Computed values

According to PBE, TiC on nitride planes Al·Al·Al·Al·Al·Al·Al·Al·Al·Al·Al·Al on GaN at −1% strain (remark: planes in order from the GaN) has a two-dimensional carrier density n_2D of 9.45 10¹²/cm², a ⟨Φ_B⟩ of 2.17 eV, a minimum nitride-plane buckling Δz_min of 0.60 angstrom, a 2DEG depth z_2DEG of 14.0 angstrom and a subband splitting ΔE of 0.329 eV. At the PBE level, the Ti-capped nitride stack on GaN (cation planes 3 × Al, Ga, 2 × Al, Ga, Al) strained by −2.4% with channel plane no. 4 containing In (remark: planes in order from the GaN) shows a two-dimensional carrier density n_2D of 13.6 10¹²/cm², a ⟨Φ_B⟩ of 1.46 eV, a 2DEG depth z_2DEG of 8.22 angstrom and a subband splitting ΔE of 1.18 eV. According to LDA, NbN on nitride planes Al·Al·Al·Ga·Al·Al·Ga·Al·Al·Ga·Al on GaN at +0% strain, In in channel plane 4 (remark: planes in order from the GaN) has a two-dimensional carrier density n_2D of 17.8 10¹²/cm², a ⟨Φ_B⟩ of 1.49 eV, a minimum nitride-plane buckling Δz_min of 0.54 angstrom, a 2DEG depth z_2DEG of 7.51 angstrom and a subband splitting ΔE of 1.00 eV. At the LDA level, the TiN/AlN/GaN stack at −2.2% strain with a 10-ML-thick barrier and In in monolayer 2 of the channel (remark: planes in order from the GaN) shows a two-dimensional carrier density n_2D of 19.4 10¹²/cm², a minimum nitride-plane buckling Δz_min of 0.58 angstrom, a 2DEG depth z_2DEG of 3.48 angstrom and a subband splitting ΔE of 1.08 eV. At the LDA level, the +0%-strained heterostructure on GaN with the barrier sequence (AlN)_13(GaN)_1, a top contact of HfN and In incorporated in channel plane 3 (remark: planes in order from the GaN) shows a two-dimensional carrier density n_2D of 52.6 10¹²/cm², a ⟨Φ_B⟩ of 1.35 eV, a minimum nitride-plane buckling Δz_min of 0.53 angstrom, a 2DEG depth z_2DEG of 5.24 angstrom and a subband splitting ΔE of 1.04 eV. According to PBE, Hf on nitride planes Al·Al·Al·Ga·Al·Al·Ga·Al·Al·Ga·Al·Al on GaN at −1% strain, In in channel plane 3 (remark: planes in order from the GaN) has a two-dimensional carrier density n_2D of 20.0 10¹²/cm², a ⟨Φ_B⟩ of 1.30 eV, a minimum nitride-plane buckling Δz_min of 0.59 angstrom, a 2DEG depth z_2DEG of 5.89 angstrom and a subband splitting ΔE of 1.04 eV. At the LDA level, NbC/AlN (11 ML)/GaN at −2.3% strain with In in plane 3 of the channel (remark: planes in order from the GaN) shows a two-dimensional carrier density n_2D of 17.7 10¹²/cm², a ⟨Φ_B⟩ of 2.29 eV, a minimum nitride-plane buckling Δz_min of 0.58 angstrom, a 2DEG depth z_2DEG of 5.63 angstrom and a subband splitting ΔE of 1.20 eV.